ωB97X-D3(BJ) predicts that gaseous TeH(OEt) (name: ethoxohydridotellurium) has a r(Te-H) (center to ligand) of 1.660 Å, a Te–O distance of 1.950 Å and a H–Te–O interatomic angle of 95 °. r2SCAN+rVV10 predicts that the reaction H* → H(g) (desorption of a radical) at a surface P atom on In0.5Ga0.5P(001) 2×2 surface under H coverage (one H adsorbed on each dimer, 1.28 nm² slab cell) (remark: one random arrangement of the alloy) has a length of the P-H bond before it breaks of 1.41 Å. LDA predicts that La-doped wurtzite GaN with La on 16.7% of cation sites (0% biaxially strained (0001) film, disorder represented by a single Ga40La8N48 SQS, concerted polarization flip through the flat-layered hexagonal structure) (remark: not checked against measurements) has an energy barrier for polarization reversal of 446.8 meV per formula unit, an energy difference between the reversed and initial states at fixed dopant positions of 10.0 meV per formula unit and a ferroelectric polarization Ps along c, half of the total reversal 2P_s of 122.2 μC/cm2. r2SCAN predicts that a self-supporting film (orientation (111), thickness 1.07 nm) of nickel monoaluminide (NiAl) (Pm-3m) (13-atomic-layer slab, Al termination on both surfaces, ordered H overlayer adsorbed on the upper one at a coverage of 7.1 atoms/nm²) has a Fermi-level DOS normalized per conductor atom of 0.628 states/(eV atom).